Calculated properties

At the ωB97M-V//r²SCAN+rVV10 level, the reaction Cu* + Br* + PMe3(g) → Cu vacancy + CuBr(PMe3)(g) at a top Cu atom (originally bonded to 3 Br) on CuBr(110) (1.78 nm² cell) (remark: not checked against measurements; the whole slab distorted, so it may not be the real surface) shows a ΔE_overall per atom removed of 0.69 eV.
At the RPBE//r²SCAN+rVV10 level, the reaction Sn* + 4 F* + 3 Hdmae(g) → Sn vacancy + SnF(dmae)3(g) + 3 HF(g) (dmae = 2-dimethylaminoethoxide) at a top Sn atom (originally bonded to 5 O and 1 F) on fluorinated (110) surface of rutile SnO2 bearing 9.3 F atoms per nm² (A = 1.29 nm² per surface cell) (remark: r2SCAN+rVV10 missed its lab check on which materials etch; sensitive to the slab's thickness) shows a ΔE_overall per atom removed of 3.36 eV.
According to HSE06-D3(BJ)//r²SCAN+rVV10, the etch reaction NiO(s) + 2 HCl(g) + 2 NH3(g) → NiCl2(NH3)2(g) + H2O(g) of solid NiO [Fm-3m] (remark: only r2SCAN+rVV10 has a lab check's verdict; another spin state is close in energy) has a ΔE_overall per atom removed of -1.33 eV.
According to HSE06-D3(BJ)//r²SCAN+rVV10, the reaction La* + 3 Cl* + 2 CH3OH(g) → La vacancy + LaCl(OCH3)2(g) + 2 HCl(g) at a top La atom (originally bonded to 8 Cl) on LaCl3(10-10) (1.96 nm² cell) (remark: r2SCAN+rVV10 missed its lab check on which materials etch) has a ΔE_overall per atom removed of 6.19 eV.
At the ωB97M-V//r²SCAN+rVV10 level, the etch reaction 1/2 Al2O3(s) + 3 HCl(g) + 2 NMe3(g) → AlCl3(NMe3)2(g) + 1.5 H2O(g) of solid Al2O3 [R-3c] (remark: only r2SCAN+rVV10 has a lab check's verdict) shows a ΔE_overall per atom removed of -1.17 eV.
At the HSE06-D3(BJ)//r²SCAN+rVV10 level, the reaction Sn* + 4 F* + 3 H(Me2amd)(g) → Sn vacancy + SnF(Me2amd)3(g) + 3 HF(g) (Me2amd = N,N'-dimethylacetamidinate) at a top Sn atom (originally bonded to 6 F) on SnF4(001) (1.65 nm² cell) (remark: r2SCAN+rVV10 missed its lab check on which materials etch) shows a ΔE_overall per atom removed of 3.87 eV.
According to ωB97M-V//r²SCAN+rVV10, the reaction Y* + 3 F* + 3 SiI4(g) → Y vacancy + YI3(g) + 3 SiFI3(g) at a top Y atom (originally bonded to 8 F) on YF3(010) (1.66 nm² cell) (remark: r2SCAN+rVV10 missed its lab check on which materials etch) has a ΔE_overall per atom removed of 5.23 eV.
At the RPBE//r²SCAN+rVV10 level, the reaction Cd* + 2 F* + 2 HBr(g) → Cd vacancy + CdBr2(g) + 2 HF(g) at a top Cd atom (originally bonded to 7 F) on CdF2(111) (1.50 nm² cell) (remark: r2SCAN+rVV10 missed its lab check on which materials etch) shows a ΔE_overall per atom removed of 0.42 eV.
According to r²SCAN+rVV10, the reaction Zr* + 4 F* + pyridine(g) → Zr vacancy + ZrF4(py)(g) (py = pyridine) at a top Zr atom (originally bonded to 6 F) on ZrF4 (amorphous) (A = 1.39 nm² per surface cell) (remark: not checked against measurements; one site of one small amorphous model) has a ΔE_overall per atom removed of 1.84 eV.
According to ωB97M-V//r²SCAN+rVV10, the reaction Al* + 3 F* + TMEDA(g) → Al vacancy + AlF3(TMEDA)(g) (TMEDA = tetramethylethylenediamine) at a top Al atom (originally bonded to 6 F) on six-coordinate site of α-AlF3(01-12) (A = 1.92 nm² per surface cell) (remark: not checked against measurements) has a ΔE_overall per atom removed of 3.28 eV.
According to ωB97M-V//r²SCAN+rVV10, the reaction Zr* + 4 F* + 3 Hdmae(g) → Zr vacancy + ZrF(dmae)3(g) + 3 HF(g) (dmae = 2-dimethylaminoethoxide) at a top Zr atom (originally bonded to 6 F) on (100)-oriented β-ZrF4 surface (A = 1.54 nm² per surface cell) (remark: r2SCAN+rVV10 missed its lab check on which materials etch) has a ΔE_overall per atom removed of 3.42 eV.
According to HSE06-D3(BJ)//r²SCAN+rVV10, the reaction Ti* + 4 F* + 4 SiH4(g) → Ti vacancy + TiH4(g) + 4 SiH3F(g) at a top Ti atom (originally bonded to 4 O and 2 F) on fluorinated anatase TiO2(101) at 10.3 F/nm² (A = 1.16 nm² per surface cell) (remark: r2SCAN+rVV10 missed its lab check on which materials etch) has a ΔE_overall per atom removed of 8.08 eV.
According to HSE06-D3(BJ)//r²SCAN+rVV10, the reaction Ga* + 3 F* + 2 Htfac(g) → Ga vacancy + GaF(tfac)2(g) + 2 HF(g) (tfac = trifluoroacetylacetonate) at a top Ga atom (originally bonded to 5 F) on fivefold-coordinated site on GaF3(01-12) (A = 2.01 nm² per surface cell) (remark: r2SCAN+rVV10 missed its lab check on which materials etch) has a ΔE_overall per atom removed of 3.22 eV.
According to ωB97M-V//r²SCAN+rVV10, the reaction Zn* + 2 F* + 2 PMe3(g) → Zn vacancy + ZnF2(PMe3)2(g) at a top Zn atom (originally bonded to 5 F) on ZnF2(110) (1.65 nm² cell) (remark: not checked against measurements) has a ΔE_overall per atom removed of 2.01 eV.
At the r²SCAN+rVV10 level, the reaction Zr* + 4 F* + Si(CH3)3(OCH3)(g) → Zr vacancy + ZrF3(OCH3)(g) + SiF(CH3)3(g) at a top Zr atom (originally bonded to 6 F; already out on the surface, 6.4 Å from its lattice site) on fluorinated (-111)-oriented slab of monoclinic ZrO2 with 18.0 × 10¹⁴ fluorine atoms per cm² (reconstructed surface, 1.33 nm² cell) (remark: this method missed its lab check on which materials etch; the surface has many rebuilt forms, and lower ones may exist; the surface is metastable, as it has a lower form) shows a ΔE_overall per atom removed of 2.36 eV.
At the ωB97M-V//r²SCAN+rVV10 level, the etch reaction FeF3(s) + CH4(g) → FeF2(CH3)(g) + HF(g) of bulk FeF3 [R-3c] (remark: only r2SCAN+rVV10 has a lab check's verdict) shows a ΔE_overall per atom removed of 4.07 eV.
At the ωB97M-V//r²SCAN+rVV10 level, the reaction Sc* + 3 F* + 2 SiBr4(g) → Sc vacancy + ScFBr2(g) + 2 SiFBr3(g) at a top Sc atom (originally bonded to 6 F) on six-coordinated surface site of ScF3(100) (A = 1.62 nm² per surface cell) (remark: r2SCAN+rVV10 missed its lab check on which materials etch; includes a rearrangement of the surface; the vacancy's form may be peculiar to r2SCAN+rVV10) shows a ΔE_overall per atom removed of 3.71 eV.
At the rev-vdW-DF2//r²SCAN+rVV10 level, the etch reaction 1/2 Fe2O3(s) + 3 HCOOH(g) → Fe(HCOO)3(g) + 1.5 H2O(g) of bulk Fe2O3 [R-3c] (remark: only r2SCAN+rVV10 has a lab check's verdict; the last uptake includes an O atom's return to its site) shows a ΔE_overall per atom removed of 1.07 eV.
At the RPBE//r²SCAN+rVV10 level, the reaction Si* + 4 Hacac(g) → Si vacancy holding 4 H + Si(acac)4(g) at a top Si atom (originally bonded to 4 O) on amorphous SiO2 bearing 1.4 free OH groups per nm² (A = 1.45 nm² per surface cell) (remark: r2SCAN+rVV10 missed its lab check on which materials etch; a state may be metastable; another Si also takes a fifth neighbour, which the equation doesn't show; one patch of a glass that a learned potential made; the site is in a strained three-membered ring; the surface is metastable, as it has a lower form) shows a ΔE_overall per atom removed of 0.97 eV.
According to rev-vdW-DF2//r²SCAN+rVV10, the reaction Mg* + 2 F* + 2 CF3COOH(g) → Mg vacancy + Mg(CF3COO)2(g) + 2 HF(g) at a top Mg atom (originally bonded to 5 F) on (110) surface of MgF2 (A = 1.58 nm² per surface cell) (remark: r2SCAN+rVV10 missed its lab check on which materials etch) has a ΔE_overall per atom removed of 4.64 eV.
According to RPBE//r²SCAN+rVV10, the reaction Co* + 2 Cl* + H2O(g) → Co vacancy + CoCl(OH)(g) + HCl(g) at a top Co atom (originally bonded to 5 Cl) on (10-14) surface of CoCl2 (A = 1.49 nm² per surface cell) (remark: r2SCAN+rVV10 missed its lab check on which materials etch) has a ΔE_overall per atom removed of 1.64 eV.
According to rev-vdW-DF2//r²SCAN+rVV10, the etch reaction ZnCl2(s) + SMe2(g) → ZnCl2(SMe2)(g) of solid ZnCl2 [Pna21] (remark: only r2SCAN+rVV10 has a lab check's verdict) has a ΔE_overall per atom removed of 0.58 eV.
At the ωB97M-V//r²SCAN+rVV10 level, the reaction Ga* + 3 F* + CF3COOH(g) → Ga vacancy + GaF2(CF3COO)(g) + HF(g) at a top Ga atom (originally bonded to 3 F and 2 O) on surface-fluorinated β-Ga2O3(010), 11.6 F nm⁻² (A = 1.37 nm² per surface cell) (remark: r2SCAN+rVV10 missed its lab check on which materials etch; the surface is metastable, as it has a lower form) shows a ΔE_overall per atom removed of 4.59 eV.
At the HSE06-D3(BJ)//r²SCAN+rVV10 level, the reaction Hf* + 4 F* + H(Me2amd)(g) → Hf vacancy + HfF3(Me2amd)(g) + HF(g) (Me2amd = N,N'-dimethylacetamidinate) at a top Hf atom (originally bonded to 6 F) on (-111) surface of HfF4 (A = 1.78 nm² per surface cell) (remark: r2SCAN+rVV10 missed its lab check on which materials etch) shows a ΔE_overall per atom removed of 2.93 eV.
According to rev-vdW-DF2//r²SCAN+rVV10, the reaction Hf* + 4 Cl* + 3 iPrOH(g) → Hf vacancy + HfCl(OiPr)3(g) + 3 HCl(g) at a top Hf atom (originally bonded to 4 O and 3 Cl) on chlorinated m-HfO2(-111) with 9.2 Cl/nm² (A = 1.31 nm² per surface cell) (remark: r2SCAN+rVV10 missed its lab check on which materials etch; includes the strain of a crowded layer; may include a rearrangement of the surface) has a ΔE_overall per atom removed of 1.19 eV.
At the RPBE//r²SCAN+rVV10 level, the reaction Ni* + 2 HCl(g) + 2 CO(g) → NiCl2(CO)2(g) + H2(g) at the added Ni atom (originally bonded to 3 Ni) on (111) surface of nickel with one adatom (A = 1.30 nm² per surface cell) (remark: not checked against measurements) shows a ΔE_overall per atom removed of -1.73 eV.
At the HSE06-D3(BJ)//r²SCAN+rVV10 level, the reaction Cr* + 3 CH3COOH(g) → Cr vacancy holding 3 H + Cr(CH3COO)3(g) at a top Cr atom (originally bonded to 5 O) on Cr2O3 (01-12) surface, no adsorbates (A = 1.32 nm² per surface cell) (remark: r2SCAN+rVV10 missed its lab check on which materials etch; the last uptake includes an O atom's return to its site) shows a ΔE_overall per atom removed of -1.16 eV.
According to ωB97M-V//r²SCAN+rVV10, the reaction Sr* + 2 F* + 2 NH3(g) → Sr vacancy + SrF2(NH3)2(g) at a top Sr atom (originally bonded to 7 F) on (111) surface of SrF2 (A = 1.29 nm² per surface cell) (remark: not checked against measurements) has a ΔE_overall per atom removed of 5.20 eV.
At the rev-vdW-DF2//r²SCAN+rVV10 level, the reaction Cu* + Cl* + PMe3(g) → Cu vacancy + CuCl(PMe3)(g) at a top Cu atom (originally bonded to 3 Cl) on (110) surface of CuCl (A = 1.60 nm² per surface cell) (remark: not checked against measurements; the whole slab distorted, so it may not be the real surface) shows a ΔE_overall per atom removed of 0.17 eV.